{"formula": "CrAu14Zn", "sg": "Amm2", "xc": "r2SCAN", "modulus of the zinc nuclear quadrupole coupling e²Qq/h [MHz]": 3.31, "highest Zn NQR frequency [MHz]": 0.882}
{"formula": "SrNi2Ge2", "sg": "I4/mmm", "xc": "r2SCAN", "modulus of the nickel nuclear quadrupole coupling e²Qq/h [MHz]": 1.62, "highest Ni NQR frequency [MHz]": 0.811, "main component V_zz of the EFG tensor at Ge [×10²¹ V/m²]": 9.97, "electric field gradient asymmetry η at the germanium nucleus": 0.00, "modulus of the germanium nuclear quadrupole coupling e²Qq/h [MHz]": 47.2, "highest Ge NQR frequency [MHz]": 7.87}
{"formula": "CsYbCoO3", "sg": "Cmcm", "xc": "r2SCAN+U", "modulus of the cobalt nuclear quadrupole coupling e²Qq/h [MHz]": 96.9, "highest Co NQR frequency [MHz]": 20.5}
{"formula": "BaPtZn", "sg": "Pnma", "xc": "r2SCAN", "modulus of the zinc nuclear quadrupole coupling e²Qq/h [MHz]": 15.6, "highest Zn NQR frequency [MHz]": 4.52}
{"formula": "Hf2PtGa2", "sg": "P4/mbm", "xc": "r2SCAN", "modulus of the gallium nuclear quadrupole coupling e²Qq/h [MHz]": 12.3, "highest Ga NQR frequency [MHz]": 7.01}
{"formula": "CaNi2Al9", "sg": "P6/mmm", "xc": "r2SCAN", "modulus of the nickel nuclear quadrupole coupling e²Qq/h [MHz]": 8.40, "highest Ni NQR frequency [MHz]": 4.20}
{"formula": "MgCoO3", "sg": "P-1", "xc": "r2SCAN+U", "modulus of the cobalt nuclear quadrupole coupling e²Qq/h [MHz]": 163, "highest Co NQR frequency [MHz]": 34.9}
{"formula": "RbSeO2Cl", "sg": "P21/m", "xc": "r2SCAN", "modulus of the oxygen nuclear quadrupole coupling e²Qq/h [MHz]": 7.20, "highest O NQR frequency [MHz]": 1.97}
{"formula": "NaTl3Tc2O8", "sg": "C2/m", "xc": "r2SCAN", "modulus of the technetium nuclear quadrupole coupling e²Qq/h [MHz]": 24.4, "highest Tc NQR frequency [MHz]": 4.05}
{"formula": "Pt5Cu2Al", "sg": "Pbam", "xc": "r2SCAN", "modulus of the aluminum nuclear quadrupole coupling e²Qq/h [MHz]": 5.75, "highest Al NQR frequency [MHz]": 1.59}
{"formula": "LiSrAmTeO6", "sg": "Pc", "xc": "r2SCAN", "modulus of the strontium nuclear quadrupole coupling e²Qq/h [MHz]": 41.5, "highest Sr NQR frequency [MHz]": 6.72, "main component V_zz of the EFG tensor at Te [×10²¹ V/m²]": 0.90, "electric field gradient asymmetry η at the tellurium nucleus": 0.35}
{"formula": "C18H17N3OS", "sg": "P-1", "xc": "r2SCAN+rVV10", "modulus of the sulfur nuclear quadrupole coupling e²Qq/h [MHz]": 26.9, "highest S NQR frequency [MHz]": 14.3}